DFT results

BaPt2Sb2 in C2/m, (110) face, 19.1 Å slab / r²SCAN / DOS within ~0.2 eV of EF: 0.479 states/eV per atom
rhombohedral Ni3Se2 in R32, (10-10) surface, 5.1 Å film / HSEsol / DOS within ~0.2 eV of EF: 0.242 states/eV per atom
TiNb2Mo3 in P4/mmm, (101) face, 12.0 Å slab / r2SCAN+SOC / DOS within ~0.2 eV of EF: 1.033 states/eV per atom
CaYPt2 in Fm-3m, (110) face, 9.7 Å slab / r²SCAN (remark: doubtful) / DOS within ~0.2 eV of EF: 0.444 states/eV per atom